First-principles data

compound  space group  case  functional  result
TiBrCl  P4/nmm, tetragonal  (100) facet, 11.0 Å film  vdW-DF-C09  maximum local spin moment 1.926 μ_B
Bi2Se3O10  C2/c, monoclinic  V_{O}[0] center (site 2 of 5), 30-atom cell, from the pure elements  GGA-PBE  E_form 0.60 eV
La3Al11  C2/m  Ge substituting for Al (12-fold site), 1 in 22  r²SCAN  substitution energy 0.21 eV
In2GaAlN4  P3m1, trigonal  Al_{Ga}[0] center, 32-atom cell  GGA-PBE  calculated largest Eg near the Fermi energy 0.617 eV; calculated energy gap between occupied and unoccupied states 0.617 eV